formula  space group  system  method  remark  result
Sc2Ni2Si  C2/c  -  DFT (r2SCAN)  -  average DOS within approximately ±0.2 eV of the Fermi level 0.594 states/eV per atom
Y5PdCu4  P4/mmm  -  DFT (r2SCAN)  -  E_f -0.38 eV/atom
InGa5TeSe5  Cm  2D sheet, 2-layer  HSE12s  -  calculated smallest valence-to-conduction band gap at the same k-point 2.205 eV
Sn8Ge2S9Se  P1  neutral Sn monovacancy (V_{Sn}) (site 5 of 8), 40-site supercell, all Δμ = 0 relative to the elemental phases  PET-OMat-S (machine-learned potential)  -  E_f 0.50 eV
Pd2NiF8  C2/m  (100) slab, film thickness 13.4 Å  DFT (r2SCAN)  not the ground state  average DOS within approximately ±0.2 eV of the Fermi level 0.243 states/eV per atom; spin polarization near the Fermi level 5.82 %; largest single-site spin moment (m_max) 1.684 μ_B
L12 VRh3  -  Ce-on-vanadium substitution (Ce_{V}), substitution level 1/8  DFT (r2SCAN)  -  average DOS within approximately ±0.4 eV of the Fermi level 0.712 states/eV per atom
Sc2AsSb  P4/mmm  (110) surface, 16.9 Å film  HISS+SOC  doubtful: it includes the strain energy of another functional's geometry  surface formation energy 0.56 J/m2
Cd3Se2Te  Imm2  (010) slab, film thickness 19.8 Å  DFT (LDA)  -  conduction band minimum below the vacuum level 4.90 eV